{"formula": "Nd2TeS2", "sg": "P-3m1", "xc": "r²SCAN+rVV10", "mean phonon frequency (Nd) [cm-1]": 105, "mean phonon frequency (Te) [cm-1]": 91, "mean phonon frequency (S) [cm-1]": 240}
{"formula": "FePt3O8", "sg": "P63mc", "xc": "r²SCAN", "mean phonon frequency [cm-1]": 392, "Debye temperature of the mean phonon frequency [K]": 752, "widest phonon gap [cm-1]": 33, "zero point energy [meV/atom]": 72.9, "isochoric specific heat at 298 K [J/(g K)]": 0.284}
{"formula": "CuInTeS", "sg": "Cc", "xc": "r²SCAN+rVV10", "mean phonon frequency (Cu) [cm-1]": 117, "mean phonon frequency (In) [cm-1]": 119, "mean phonon frequency (Te) [cm-1]": 117, "mean phonon frequency (S) [cm-1]": 259}
{"formula": "LaGa3(BO3)4", "sg": "R32", "xc": "r²SCAN", "mean phonon frequency (La) [cm-1]": 133, "mean phonon frequency (Ga) [cm-1]": 230, "mean phonon frequency (B) [cm-1]": 900, "mean phonon frequency (O) [cm-1]": 520}
{"formula": "Ho3GaO6", "sg": "Cmc21", "xc": "r²SCAN", "mean phonon frequency (Ho) [cm-1]": 144, "mean phonon frequency (Ga) [cm-1]": 254, "mean phonon frequency (O) [cm-1]": 436}
{"formula": "AgAuF6", "sg": "R-3", "xc": "r²SCAN", "mean phonon frequency (Ag) [cm-1]": 130, "mean phonon frequency (Au) [cm-1]": 184, "mean phonon frequency (F) [cm-1]": 267}
{"formula": "SmVO3", "sg": "Pnma", "xc": "r²SCAN+U", "mean phonon frequency (Sm) [cm-1]": 134, "mean phonon frequency (V) [cm-1]": 310, "mean phonon frequency (O) [cm-1]": 420}
{"formula": "LaPdAs", "sg": "P63/mmc", "xc": "r²SCAN", "mean phonon frequency [cm-1]": 118, "Debye temperature of the mean phonon frequency [K]": 227, "widest phonon gap [cm-1]": 26, "zero point energy [meV/atom]": 22.0, "isochoric specific heat at 298 K [J/(g K)]": 0.226}
{"formula": "MgMnCr4Se8", "sg": "F-43m", "xc": "r²SCAN", "mean phonon frequency (Mg) [cm-1]": 253, "mean phonon frequency (Mn) [cm-1]": 165, "mean phonon frequency (Cr) [cm-1]": 224, "mean phonon frequency (Se) [cm-1]": 155}
{"formula": "Sr4MgSi2N6", "sg": "Fddd", "xc": "r²SCAN", "mean phonon frequency (Sr) [cm-1]": 134, "mean phonon frequency (Mg) [cm-1]": 307, "mean phonon frequency (Si) [cm-1]": 510, "mean phonon frequency (N) [cm-1]": 488}
{"formula": "Cu2SiSeS2", "sg": "Imm2", "xc": "r²SCAN", "mean phonon frequency (Cu) [cm-1]": 117, "mean phonon frequency (Si) [cm-1]": 351, "mean phonon frequency (Se) [cm-1]": 159, "mean phonon frequency (S) [cm-1]": 289}
{"formula": "Na2CrF4", "sg": "P21/c", "xc": "r²SCAN+U", "mean phonon frequency (Na) [cm-1]": 191, "mean phonon frequency (Cr) [cm-1]": 244, "mean phonon frequency (F) [cm-1]": 262}
{"formula": "NiTe2 (nickel ditelluride)", "sg": "Pa-3", "xc": "r²SCAN", "mean phonon frequency (Ni) [cm-1]": 147, "mean phonon frequency (Te) [cm-1]": 110}
{"formula": "Cu2ZnSnTe3Se", "sg": "Cm", "xc": "r²SCAN+rVV10", "mean phonon frequency [cm-1]": 128, "Debye temperature of the mean phonon frequency [K]": 245, "widest phonon gap [cm-1]": 0, "zero point energy [meV/atom]": 23.7, "isochoric specific heat at 298 K [J/(g K)]": 0.249}
{"formula": "BaMg3TiN4", "sg": "Cm", "xc": "r²SCAN", "mean phonon frequency (Ba) [cm-1]": 101, "mean phonon frequency (Mg) [cm-1]": 324, "mean phonon frequency (Ti) [cm-1]": 340, "mean phonon frequency (N) [cm-1]": 468}
{"formula": "SrTb2S4", "sg": "Pnma", "xc": "r²SCAN", "mean phonon frequency (Sr) [cm-1]": 105, "mean phonon frequency (Tb) [cm-1]": 108, "mean phonon frequency (S) [cm-1]": 224}
{"formula": "C2H8Br3CuNO", "sg": "P-1", "xc": "r²SCAN+rVV10", "mean phonon frequency (N) [cm-1]": 709, "mean phonon frequency (H) [cm-1]": 1730, "mean phonon frequency (Cu) [cm-1]": 143, "mean phonon frequency (C) [cm-1]": 821, "mean phonon frequency (O) [cm-1]": 425, "mean phonon frequency (Br) [cm-1]": 101}
{"formula": "CsCd4As3", "sg": "P4/mmm", "xc": "r²SCAN+rVV10", "mean phonon frequency (Cs) [cm-1]": 51, "mean phonon frequency (Cd) [cm-1]": 90, "mean phonon frequency (As) [cm-1]": 135}
{"formula": "K3LiSi4", "sg": "Pnma", "xc": "r²SCAN", "mean phonon frequency (K) [cm-1]": 96, "mean phonon frequency (Li) [cm-1]": 296, "mean phonon frequency (Si) [cm-1]": 241}
{"formula": "KEuIrH6", "sg": "F-43m", "xc": "r²SCAN", "mean phonon frequency (K) [cm-1]": 158, "mean phonon frequency (Eu) [cm-1]": 80, "mean phonon frequency (Ir) [cm-1]": 114, "mean phonon frequency (H) [cm-1]": 1119}
{"formula": "Ag3MnF8", "sg": "R-3", "xc": "r²SCAN+U", "mean phonon frequency [cm-1]": 235, "Debye temperature of the mean phonon frequency [K]": 451, "widest phonon gap [cm-1]": 66, "zero point energy [meV/atom]": 43.7, "isochoric specific heat at 298 K [J/(g K)]": 0.491}
{"formula": "CsNO3", "sg": "P31", "xc": "r²SCAN", "mean phonon frequency (Cs) [cm-1]": 58, "mean phonon frequency (N) [cm-1]": 931, "mean phonon frequency (O) [cm-1]": 444}
{"formula": "Tl2Nb6VCl18", "sg": "R-3", "xc": "r²SCAN+U", "mean phonon frequency (Tl) [cm-1]": 30, "mean phonon frequency (Nb) [cm-1]": 213, "mean phonon frequency (V) [cm-1]": 172, "mean phonon frequency (Cl) [cm-1]": 199}
{"formula": "CrNb2O6", "sg": "P42/mnm", "xc": "r²SCAN+U", "mean phonon frequency (Cr) [cm-1]": 311, "mean phonon frequency (Nb) [cm-1]": 215, "mean phonon frequency (O) [cm-1]": 431}